Calculated properties

| compound | space group | system | theory | result |
|---|---|---|---|---|
| Ca3Cd2O5 | R-3m | interstitial H | the study of a defect in DD-RSH-CAM (with r²SCAN+rVV10's lattice and size correction) | formation energy of interstitial H⁺ with the Fermi level at the valence band maximum (DD-RSH-CAM, H₂ gas reference) -2.34 eV |
| B₅CN₄ | Pmma | - | PBEsol | net magnetic moment μ 0.00 μB/atom |